First-principles data

[DFT (r2SCAN)] amorphous InGaZnO4 of low density (5.53 g/cm³), O atom (bonded to 2 In, 1 Ga and 1 Zn; 3.01 Å from the defect) at interstitial H (charge +1; as a hydroxyl; nearest metals Zn at 2.4 Å, Ga at 2.6 Å, Ga at 2.6 Å, In at 3.1 Å and Zn at 3.2 Å) (remark: not checked against measurements; a learned potential made the glass; without the cell's charged background, about 0.2 eV higher per unit of positive charge; with the core hole its sign may differ): initial-state ΔBE(O 1s) vs. the O mean in the defect-free film = 0.52 eV, defect-induced initial-state shift in the O 1s binding energy of the same atom = 0.01 eV